Crystal; Symmetry; Functional; Frequency of the most intense IR-active phonon [cm-1]; Integrated intensity of the strongest infrared absorption band [km/mol]; ΣI_IR [km/mol]; max. polar LO freq. [cm-1]
Mo1 S2 Se2 W1; #164; r2SCAN+rVV10 and r2SCAN; 293; 94.6; 110; 429
Al1 Ga1 In1 Sb3; #44; r2SCAN+rVV10 and r2SCAN; 304; 177; 890; 329
In5P3S3; Pmm2; r2SCAN+rVV10 and r2SCAN; 304; 994; 3857; 380
Ca1 F8 Zn3; #8; DFT-r2SCAN; 360; 345; 2807; 546
CaAl2O4; P21/c; DFT-r2SCAN; 761; 373; 4437; 934
clinopyroxene NaMnGe2O6; -; r2SCAN+U and HSE06; 727; 1363; 6948; 934
La2CuSbS5; Ima2; DFT-r2SCAN; 144; 817; 4918; 354
Ho1 K1 O12 P4; #15; DFT-r2SCAN; 1013; 1984; 12803; 1358
Cr2 Ge1 Ni1 O6; #146; r2SCAN+U and HSE06; 519; 3585; 7390; 733
Ca1 O2 Sr1; #166; DFT-r2SCAN; 242; 1767; 2660; 520
GdVO4; I41/a; r2SCAN and HSE06; 748; 3530; 6426; 928
Mg1 Mn1 O6 Si2; #15; r2SCAN+U and HSE06; 940; 1122; 7054; 1131
SnC2O4; C2/c; r2SCAN+rVV10 and r2SCAN; 1612; 1712; 4617; 1720
ZnGeO3; Pnma; DFT-r2SCAN; 417; 542; 3841; 780
Al2 O9 Sr3 W1; #164; DFT-r2SCAN; 303; 4010; 15569; 825
NbRuSb half-Heusler; -; DFT-r2SCAN; 229; 2349; 2578; 297
Ca1 Ni2 O4; #13; r2SCAN+U and HSE06; 535; 427; 3547; 686
Al1 La1 O6 W1; #149; DFT-r2SCAN; 494; 2622; 10152; 786
BaTiOF4; Pbcm; DFT-r2SCAN; 512; 1197; 4739; 860
spinel ZnFeCrO4; #74; r2SCAN+U and HSE06; 448; 1069; 4952; 676
AlPO4; P21; DFT-r2SCAN; 1107; 1046; 4523; 1282
C1 Ho2 N2 O2; #164; DFT-r2SCAN; 2137; 3518; 7237; 2233
Bi1 Ca1 Co1 O5; #14; r2SCAN+U and HSE06; 429; 982; 5523; 702
O6 Rh1 Y3; #148; DFT-r2SCAN; 402; 1606; 7841; 644